the aqueous cleavage of the Ge-Si bond of Ge(OSiH3)2(SiH3)-SiH3 (a cluster model of SiGe under its native oxide) by HF2⁻, 3 further explicit waters, etchant at 1 mol/L, associative path / ωB97M-V/C-PCM//B3LYP-D4 (remark: this method missed its lab check; the change with temperature is unreliable; rough, as its top isn't a saddle; ωB97M-V's barriers for Ge and SiGe are far above those from measured etch rates) / log10 of the Eyring rate per bond in s⁻¹ (80 °C, 1 mol/L of etchant) -10.6
the aqueous cleavage of the Ga-P bond of Ga(OH)2(H2O)-PH2 (a cluster model of GaP) by HF, 3 further explicit waters, etchant at 1 mol/L, a path on which the metal first binds the new group / r²SCAN-D4/SMD//B3LYP-D4 (remark: this method missed its lab check; the change with temperature is unreliable; the metal has fewer neighbors than in many solids, so may react far more easily than its film; the metal may hold too few waters; ωB97M-V's barriers on metals are below measured ones) / log10 of the Eyring rate per bond in s⁻¹ (80 °C, 1 mol/L of etchant) 3.9
HF-induced Si–Cl bond rupture in SiCl(OH)$_{2}$-Cl in aqueous media, 3 further explicit waters, etchant at 1 mol/L, associative path / DLPNO-CCSD(T)/CBS//B3LYP-D4 plus ωB97M-V/SMD solvation (remark: this method missed its lab check; the change with temperature is unreliable) / log10 of the Eyring rate per bond in s⁻¹ (80 °C, 1 mol/L of etchant) 3.4
the aqueous oxidation of the Si-Si bond of Si(OH)-Si across the dimer of a nine-atom cage cut from Si(100) and capped with H (a cluster model of silicon) by H2O2, 3 further explicit waters, etchant at 1 mol/L, multistep oxidation / ωB97M-V/C-PCM//B3LYP-D4 (remark: this method missed its lab check; the change with temperature is unreliable) / log10 of the Eyring rate per bond in s⁻¹ (80 °C, 1 mol/L of etchant) -3.1
aqueous cleavage of the Ge-O bond of GeH2(GeH3)-OH (a cluster model of germanium) by HF with H3O⁺, 3 further explicit waters, etchant at 1 mol/L, its parts already together, associative path / PBE0-D3(BJ)/SMD//B3LYP-D4 (remark: this method missed its lab check; the change with temperature is unreliable; rough, as its top isn't a saddle) / log10 of the Eyring rate per bond in s⁻¹ (80 °C, 1 mol/L of preassociated etchant) 9.1
Si-Si oxidation in SiH$_{2}$(SiH$_{3}$)-SiH$_{3}$ (Si cluster model) by aqueous H$_{2}$O$_{2}$ + HCl, 3 further explicit waters, etchant at 1 mol/L, its parts already together, one-step oxidation / DLPNO-CCSD(T)/CBS//B3LYP-D4 plus ωB97M-V/SMD solvation (remark: this method missed its lab check; the change with temperature is unreliable) / log10 of the Eyring rate per bond in s⁻¹ (80 °C, 1 mol/L of preassociated etchant) -8.7
aqueous Si-O scission with OH⁻ as the etching species (Si(OH)$_{2}$F-OSiH$_{3}$ cluster for SiO$_{2}$), no further explicit waters, etchant at 1 mol/L, associative path / DLPNO-CCSD(T)/CBS//B3LYP-D4 plus ωB97M-V/SMD solvation (remark: this method missed its lab check; the change with temperature is unreliable; with so few waters the separated reactants lie too high, so the etchant seems too reactive) / log10 of the Eyring rate per bond in s⁻¹ (80 °C, 1 mol/L of etchant) 4.2
the aqueous cleavage of the Si-O bond of Si(CH2SiH3)(OH)2-OSiH3 (a cluster model of a low-k film or a silane's monolayer) by HF2⁻, 3 further explicit waters, etchant at 1 mol/L, associative path / LC-ωPBE-D3(BJ)/SMD//B3LYP-D4 (remark: this method missed its lab check; the change with temperature is unreliable; a lower path may exist) / log10 of the Eyring rate per bond in s⁻¹ (80 °C, 1 mol/L of etchant) -0.7